Simulation summary

## rhombohedral PbBi2TiO6 [R3], +2% biaxial strain in the (0001) plane, other dimensions held
PBE0 results
calculated band-gap energy: 3.77 eV

## ScInO3 [R32], R32 order with 88% unlike pairs
DFT (PBEsol) results
density: 5.648 g cm⁻³
average nearest-neighbor distance ⟨dNN⟩: 2.085 angstrom
unit-cell parameter a: 5.409 angstrom
c: 28.93 angstrom

## orthorhombic PbBiFeTiO6 [Imm2], -1.5% biaxial strain in the (100) plane
LAK results
maximum local spin moment: 4.059 Bohr magnetons

## tetragonal ordered InP0.75As0.25 [I-42m]
DFT-LDA results
conduction-band effective mass: 0.03 mₑ

## SnSb2S2Te2, sheet, +1% biaxial strain in its plane
HSE06@PBE results
calculated minimum vertical band gap: 0.603 eV

## tetragonal SrSnTi2O6 [P4/mmm], on the lattice of SrSnZr2O6
DFT (PBEsol) results
average nearest-neighbor distance ⟨dNN⟩: 2.230 angstrom
average Ti-site bond length (6 nearest neighbors): 2.061 angstrom

## PtZrTiS6, sheet, on the lattice of HfZrTiS6
HSE03 results
calculated minimum vertical band gap: 1.920 eV

## hexagonal ScGa3C3 [P-6m2]
DFT (PBEsol) results
atomic volume: 13.7 Å3/atom

## monoclinic FeZnAsCl [Cm], +2.4% biaxial strain in the (001) plane, other dimensions held
DFT-LDA results
maximum local spin moment: 3.243 Bohr magnetons

## monoclinic SnGeSi4O12 [C2], -0.8% biaxial strain in the (001) plane
DFT (PBEsol) results
energy relative to the unstrained structure: 0.594 meV/atom
average in-plane stress (tensile positive): -0.528 GPa

## monoclinic Ba4FeNiO8 [Pc], +2.25% biaxial strain in the (001) plane
r2SCAN+rVV10 results
magnetic moment per atom: 0.43 Bohr magnetons per atom

## V2WMoS8 [Pmm2], +1.5% biaxial strain in the (010) plane
PBE+D3(BJ) results
remark: doubtful
density of states within about 0.4 eV of the Fermi energy: 0.457 states/eV per atom

## kesterite-type copper zinc tin selenide, +2.4% biaxial strain in the (001) plane
DFT (PBEsol) results
out-of-plane strain ε⊥ for the (001) orientation: -3.102 %

## trigonal Pb3S2Se [P-3m1], +1.5% uniaxial strain along [11-20], other dimensions held
DFT (r2SCAN) results
calculated band-gap energy: 0.54 eV

## Au4PbGeP4 [Amm2]
DFT (r2SCAN) results
remark: doubtful: it includes the strain energy of another functional's geometry
enthalpy of formation: -0.08 eV atom⁻¹

## trigonal SnReSe4 [P3m1]
DFT (PBE) results
magnetic moment per atom: 0.15 Bohr magnetons per atom